First-principles data

Task: estimate the DFT (r2SCAN) result for BaLa2Rh in R-3m, rhombohedral.
Answer: worst-axis ρ0λ 49.3 ×10⁻¹⁶ Ω m²

Q: What does DFT (r2SCAN) give for Nb2RuSi2 in P4/mbm, tetragonal?
A: The worst-axis ρ0λ is 86.8 ×10⁻¹⁶ Ω m².

Task: estimate the r2SCAN+rVV10 result for AgTiTe3 in P21/m.
Answer: worst-axis ρ0λ 59.1 ×10⁻¹⁶ Ω m²

Task: estimate the DFT (r2SCAN) result for HoCuGe in P63mc, hexagonal.
Answer: worst-axis ρ0λ 125 ×10⁻¹⁶ Ω m²

Task: estimate the DFT (r2SCAN) result for Sc4W2Ga3C3 in C2/c, monoclinic.
Answer: worst-axis ρ0λ 50.9 ×10⁻¹⁶ Ω m²

Q: What does r2SCAN+rVV10 give for La6Ge2SbSe3 in C2/m, monoclinic?
A: The worst-axis ρ0λ is 53.5 ×10⁻¹⁶ Ω m².

Task: estimate the DFT (r2SCAN) result for HfZrNiAs in P21/m, monoclinic.
Answer: worst-axis ρ0λ 51.8 ×10⁻¹⁶ Ω m²

Task: estimate the DFT (r2SCAN) result for Mg5In4Bi in P4/mmm, tetragonal.
Answer: worst-axis ρ0λ 12.0 ×10⁻¹⁶ Ω m²